DFT results

ωB97M-V/SMD//B3LYP-D4 run on the second transition state in the aqueous cleavage of the Ga-O bond of Ga(OH)2(H2O)-OGa(OH)2(H2O) (a cluster model of Ga2O3) by HF with H3O⁺, 3 further explicit waters, etchant at 1 mol/L, its parts already together, a path on which the metal first binds the new group; at this point: Ga-O breaks and H transfer finished: Wiberg bond order between the central Ga and the leaving O = 0.08, IAO charge on the central Ga atom = 1.38 e, q_IAO(leaving O) = -0.85 e
HSE06 on r2SCAN+rVV10 geometries run on antipolar orthorhombic (Pbca) HfO2 with Sc on 3.12% of the cation sites and F on 1.56% of the anion sites, stress-free, one quasi-random Hf31ScO63F cell (remark: not checked against measurements) finished: total energy relative to the ferroelectric orthorhombic phase (Pca21) = -12.2 meV per formula unit
HISS run on F_O defect in a-In-Zn-O (In/Zn = 2/1), O site originally coordinated by Zn (1.90 Å) and two In (2.05 and 2.08 Å) (remark: a learned potential made the glass; not checked against measurements; one site in one model; the ion has left its site, so it's more like an interstitial near a neutral vacancy; includes a lasting rearrangement of the glass) finished: (+/-) defect level below the bottom of the conduction band = -0.58 eV
PBEsol run on Ca-doped BaTiO3 perovskite (7 Ca replacing Ba per 8 f.u.), one quasi-random cell, stress-free, space group Pm, pseudocubic axes a ≤ b ≤ c, single domain at 0 K and fixed strain (remark: the same calculation in r2SCAN+rVV10 missed its lab check; the cell is polar, so this may be a frozen ferroelectric's response) finished: mean static relative permittivity = 103, static k-value in the a direction = 194, b-axis static k value = 54.1, static k value in the c direction = 62.6
HSE06 run on GaN, Ni_i, ground-state configuration in each charge state (remark: not checked against measurements) finished: Ω_rel for q = +1 with EF at the valence-band maximum = 11.2 Å^3, Ω_rel for q = +1 with EF at the conduction-band minimum = 17.3 Å^3, dE_f/dε_∥ ((001) biaxial strain, tension positive, charge state +1, EF = E_VBM) = -233 meV/%, strain sensitivity of the defect formation energy under [100] uniaxial tensile stress, signed minimum over orientations (q = +1, Fermi level at VBM) = -87 meV/%, maximum strain derivative of the defect formation energy over orientations, uniaxial tension along [100], charge state +1, Fermi level at the VBM = -63 meV/%
r2SCAN on HSE06 geometries run on HfZrO4 in Pc, vacancy of O next to a vacancy of O, polar orthorhombic phase, Hf and Zr in alternate (001) planes, charge -1, spin 1/2, on the O site with 2 Hf and 2 Zr at a mean 2.19 Å and the O site with 2 Hf and 2 Zr at a mean 2.19 Å, about C1 symmetry, nucleus: Zr with 6 O at 2.07 to 2.24 Å, 3.4 Å from the atom with the most spin (remark: hardly checked against measurements for such a metal; this charge is never the stable one; the orbital term is left out, and may be large; the isotropic part lacks core polarization; in a test radical the isotropic part was over 25% off the all-electron value) finished: b(⁹¹Zr) (axial hf coupling, A∥ = a + 2b) = -2.33 MHz
ωB97M-V/SMD//B3LYP-D4 run on breaking of the Si–C bond in Si(OH)3-CH2SiH3 (model cluster for SiC or SiCO) by aqueous HF, dissociative route in 1 M etchant with 4 extra explicit solvent waters (remark: this method missed its lab check) finished: ΔE‡_elec(gas) contribution to ΔG‡ (25 °C) = 92.6 kJ mol⁻¹, ΔΔG‡_solv (continuum model, 25 °C) = 13.3 kJ mol⁻¹, ZPE part of the Gibbs barrier (25 °C) = 2.1 kJ mol⁻¹, ΔH_therm contribution to ΔG‡(25 °C) = -0.7 kJ mol⁻¹, entropy term (-TΔS) of the free energy barrier at 25 °C = 52.9 kJ mol⁻¹
ωB97M-V//ωB97X-D3(BJ) run on gaseous TiCp(NH2)2, name: diamido(cyclopentadienyl)titanium finished: proportion of Ti 3d character in the vertically ionised molecular orbital = 86 %, proportion of Ti 4s character in the vertically ionised molecular orbital = 6 %, root-mean-square orbital radius r_rms of the electron removed by vertical ionization = 1.2 Å
r2SCAN+rVV10//rev-vdW-DF2 run on Al(CH3O)* on Al-terminated Al3Ta(110) (remark: the same calculation in rev-vdW-DF2 missed its lab check) finished: formation energy taking Al(s), CH4(g), H2O(g) and H2(g) as the reference states = 0.25 eV
ωB97X-D3(BJ) run on gaseous HfCl2I⁺, singlet, cation of: dichloroiodohafnium finished: centre-to-ligand Hf–Cl distance = 2.256 Å, d(Hf–I) = 2.577 Å, Cl–Hf–Cl interatomic angle = 112 deg, angle subtended at Hf by Cl and I = 111 deg
RPBE//r2SCAN+rVV10 run on amorphous-state AlF3, reaction Al* + 3 F* + 2 SiCl4(g) → Al vacancy + AlFCl2(g) + 2 SiFCl3(g) at a top Al atom (originally bonded to 5 F), 1.39 nm² supercell (remark: r2SCAN+rVV10 missed its lab check on which materials etch; one site of one small amorphous model) finished: overall reaction energy per atom removed = 1.91 eV
LAK on r2SCAN geometries run on amorphous InGaZnO4 (cooled at 270 K/ps), In atom (neighbours O at 2.06, 2.12, 2.15 and 2.16 Å; nearest metal Zn at 2.82 Å; 2.1 Å from the defect) at an O vacancy holding one H (charge 0; as H on metal; the missing O was bonded to 1 In, 1 Ga and 1 Zn; nearest metals Zn at 1.7 Å, In at 2.1 Å, Ga at 2.5 Å, Zn at 3.2 Å and Zn at 3.5 Å) (remark: not checked against measurements; a learned potential made the glass; the isotropic part lacks core polarization; this form is never the stable one in HSE06) finished: ¹¹⁵In Fermi contact hyperfine coupling = 999 MHz, ¹¹⁵In hyperfine interaction along the principal axis of weakest coupling = 930 MHz, ¹¹⁵In HFCC (intermediate-magnitude principal component) = 943 MHz, principal ¹¹⁵In hyperfine coupling constant of greatest magnitude = 1124 MHz